Calculated properties

formula  theory  remark  result
NdSF(001)/Si(110) stack, fit 3  r2SCAN+rVV10 with HSE06 band edges  4f levels left out  ΔE_v (NdSF relative to Si) -2.13 eV; ΔE_c (NdSF relative to Si) -1.19 eV
R-3m Sr3P2O8(0001) on P63/mmc GaS(0001)  r2SCAN+rVV10 with HSE06 band edges  -  ΔE_v (Sr3P2O8 relative to GaS) 0.374 eV; ΔE_c (Sr3P2O8 relative to GaS) 5.63 eV
YI3(0001)/LaSeF(0001) stack  r2SCAN+rVV10 with HSE06 band edges  -  ΔE_v (YI3 relative to LaSeF) -2.24 eV; ΔE_c (YI3 relative to LaSeF) -1.31 eV
BeO(10-10)/InP(100) stack  r2SCAN+rVV10 with HSE06 band edges  -  ΔE_v (BeO relative to InP) -3.51 eV; ΔE_c (BeO relative to InP) 4.70 eV
cubic GeTe(100)/BiOBr(001) stack  r2SCAN+rVV10 with HSE06 band edges  -  ΔE_v (GeTe relative to BiOBr) 3.30 eV; ΔE_c (GeTe relative to BiOBr) 0.786 eV
AlInN2(010) [wurtzite (10-10)]/MgSe(100) stack  r2SCAN+rVV10 with HSE06 band edges  -  ΔE_v (AlInN2 relative to MgSe) -0.677 eV; ΔE_c (AlInN2 relative to MgSe) -0.699 eV
ScNiSb(110)/GeS(001) stack  r2SCAN+rVV10 with HSE06 band edges  -  ΔE_v (ScNiSb relative to GeS) 0.475 eV; ΔE_c (ScNiSb relative to GeS) -0.853 eV
Pm-3m Na3OCl(110) on I-42d CuInS2(110)  r2SCAN+rVV10 with HSE06 band edges  -  ΔE_v (Na3OCl relative to CuInS2) -0.788 eV; ΔE_c (Na3OCl relative to CuInS2) 1.68 eV
rhombohedral BaTiO3(11-20)/CuGaSe2(110) stack  r2SCAN+rVV10 with HSE06 band edges  -  ΔE_v (BaTiO3 relative to CuGaSe2) -3.05 eV; ΔE_c (BaTiO3 relative to CuGaSe2) -0.744 eV
PtP2(110)/perovskite CaSnO3(001) stack, fit 2  r2SCAN+rVV10 with HSE06 band edges  -  ΔE_v (PtP2 relative to CaSnO3) 2.52 eV; ΔE_c (PtP2 relative to CaSnO3) 0.0712 eV
TaRuSb(110)/GeS(100) stack  r2SCAN+rVV10 with HSE06 band edges  -  ΔE_v (TaRuSb relative to GeS) 0.554 eV; ΔE_c (TaRuSb relative to GeS) 0.112 eV
K3OI(100)/hexagonal GaN(11-20) stack  r2SCAN+rVV10 with HSE06 band edges  -  ΔE_v (K3OI relative to GaN) -0.608 eV; ΔE_c (K3OI relative to GaN) -1.45 eV
P63/mmc Li3P(10-11) on P63mc ZnO(10-10)  r2SCAN+rVV10 with HSE06 band edges  -  ΔE_v (Li3P relative to ZnO) 2.08 eV; ΔE_c (Li3P relative to ZnO) 0.842 eV
HfS2(0001)/Ga4GeO8(001) stack  r2SCAN+rVV10 with HSE06 band edges  -  ΔE_v (HfS2 relative to Ga4GeO8) 2.51 eV; ΔE_c (HfS2 relative to Ga4GeO8) 0.106 eV
Ca2Ta2O7(110)/TiO2(101) (I4_1/amd) stack  r2SCAN+rVV10 with HSE06 band edges  -  ΔE_v (Ca2Ta2O7 relative to TiO2) 1.46 eV; ΔE_c (Ca2Ta2O7 relative to TiO2) 1.58 eV
Ba2Bi2O5(100)/AlN(10-10) stack  r2SCAN+rVV10 with HSE06 band edges  -  ΔE_v (Ba2Bi2O5 relative to AlN) 0.0838 eV; ΔE_c (Ba2Bi2O5 relative to AlN) -2.83 eV